{"compound": "Cs2TeF4Br2", "space_group": "No. 139", "method": "r2SCAN", "remark": "doubtful", "hole effective mass (harmonic mean over directions) [m_e]": 1.144}
{"compound": "In4AsPSb2", "space_group": "I-4", "method": "optB88-vdW", "volume per atom [A^3/atom]": 32.4}
{"compound": "Zr3PtGa5", "space_group": "P-62m", "method": "PET-OMat-S (machine-learned potential)", "bulk modulus [GPa]": 114}
{"compound": "ZnIn2SnO6", "space_group": "No. 146", "system": "ε_[0001] = +2.4%, uniaxial", "method": "r2SCAN+rVV10", "calculated Eg (direct) [eV]": 1.896}
{"compound": "Al3Ge", "space_group": "No. 221", "method": "r2SCAN", "volume per atom [A^3/atom]": 16.5}
{"compound": "clausthalite (lead(II) selenide)", "system": "shear strain of +3.6% between the [001] and [110] directions", "method": "r2SCAN", "calculated Eg (direct) [eV]": 0.641, "observed": "unstrained PbSe (rocksalt, Fm-3m): smallest direct gap = 0.29 eV (300 K)"}
{"compound": "CdTa2O6 (cadmium metatantalate)", "space_group": "No. 44", "system": "in the unit cell of ZnTa2O6", "method": "HSE06", "calculated Eg (direct) [eV]": 4.518}
{"compound": "Ba2Pt3Ga", "space_group": "No. 25", "method": "r2SCAN", "volume per atom [A^3/atom]": 26.2}
{"compound": "MgCd5Te6", "space_group": "No. 21", "system": "shear strain of +4.5% between the [010] and [001] directions", "method": "PBEsol", "remark": "without LO-TO splitting", "highest Γ-point phonon frequency [1/cm]": 247}
{"compound": "Sr2SbSnP", "space_group": "P21/m", "system": "on the lattice of Sr2SbSnAs", "method": "evGW@r2SCAN", "calculated Eg [eV]": 1.07}
{"compound": "PdNi2Sn4", "space_group": "No. 166", "method": "LDA", "DOS within ~0.2 eV of EF [states/eV per atom]": 0.358}
{"compound": "Nb3SeS5", "space_group": "R3", "method": "rVV10", "formation energy per atom [eV per atom]": -1.08}
{"compound": "Pd5Pt", "space_group": "No. 65", "method": "r2SCAN", "calculated Eg [eV]": 0.00}
{"compound": "Ag2GaScS4", "space_group": "I-4", "method": "LDA", "elastic stiffness c33 [GPa]": 97.14, "elastic stiffness c44 [GPa]": 15.42, "Poisson's ratio (Voigt–Reuss–Hill average)": 0.419, "aggregate compressional wave velocity VP [km s⁻¹]": 4.640, "S-wave velocity of the polycrystalline material [km s⁻¹]": 1.735, "ΘD (elastic) [K]": 210.9}
{"compound": "CrFe2ZnN", "space_group": "No. 123", "method": "MACE-MPA-0 (machine-learned potential)", "elastic stiffness c44 [GPa]": 68.25, "Poisson's ratio (Voigt–Reuss–Hill average)": 0.272, "aggregate compressional wave velocity VP [km s⁻¹]": 5.829, "S-wave velocity of the polycrystalline material [km s⁻¹]": 3.263, "ΘD (elastic) [K]": 485.9}
{"compound": "ordered Hf0.25Zr0.25Ti0.5S2", "space_group": "No. 156", "system": "-3% [11-20] uniaxial strain, lateral dimensions fixed", "method": "rVV10", "remark": "without LO-TO splitting", "highest Γ-point phonon frequency [1/cm]": 366}